Calculated properties

Task: estimate the DFT-r2SCAN result for AuTl2 (space group I4/mcm) (crystal structure from r2SCAN).
Answer: ρ₀λ product along a (constant mean free path approximation) 15.8 ×10⁻¹⁶ Ω m², ρλ along the c axis at constant λ 20.8 ×10⁻¹⁶ Ω m² and ρ·λ (constant-MFP model, with ρ taken as 3/Tr σ) 17.2 ×10⁻¹⁶ Ω m²

Task: estimate the DFT-HSE06 result for L12 NbZn3 (remark: not checked against measurements).
Answer: ρλ at constant λ 14.9 ×10⁻¹⁶ Ω m²

Q: What does DFT-r2SCAN give for PdBe5 (space group F-43m) (crystal structure from r2SCAN)?
A: The ρλ at constant λ is 24.4 ×10⁻¹⁶ Ω m².

Q: What does DFT-r2SCAN give for Mo5Ge3 (space group I4/mcm) (crystal structure from r2SCAN)?
A: The ρ₀λ product along a (constant mean free path approximation) is 18.6 ×10⁻¹⁶ Ω m², the ρλ along the c axis at constant λ is 14.2 ×10⁻¹⁶ Ω m² and the ρ·λ (constant-MFP model, with ρ taken as 3/Tr σ) is 16.8 ×10⁻¹⁶ Ω m².

Q: What does DFT-PBEsol give for Re3N (space group P-6m2) (crystal structure from r2SCAN)?
A: The ρ₀λ product along a (constant mean free path approximation) is 10.4 ×10⁻¹⁶ Ω m², the ρλ along the c axis at constant λ is 6.16 ×10⁻¹⁶ Ω m² and the ρ·λ (constant-MFP model, with ρ taken as 3/Tr σ) is 8.44 ×10⁻¹⁶ Ω m².

Task: estimate the DFT-r2SCAN result for VIr3 (space group Pm-3m) (r2SCAN structure).
Answer: ρλ at constant λ 10.7 ×10⁻¹⁶ Ω m²

Q: What does DFT-r2SCAN give for NbTe4 (space group P4/mcc) (crystal structure from r2SCAN) (remark: without dispersion, so weakly bound layers or chains may lie too far apart)?
A: The ρ₀λ product along a (constant mean free path approximation) is 74.8 ×10⁻¹⁶ Ω m², the ρλ along the c axis at constant λ is 22.9 ×10⁻¹⁶ Ω m² and the ρ·λ (constant-MFP model, with ρ taken as 3/Tr σ) is 42.6 ×10⁻¹⁶ Ω m².

Task: estimate the DFT-r2SCAN result for Zr2Al (space group I4/mcm) (remark: not checked against measurements).
Answer: ρ₀λ product along a (constant mean free path approximation) 15.4 ×10⁻¹⁶ Ω m², ρλ along the c axis at constant λ 9.68 ×10⁻¹⁶ Ω m² and ρλ averaged over directions at constant λ 12.8 ×10⁻¹⁶ Ω m²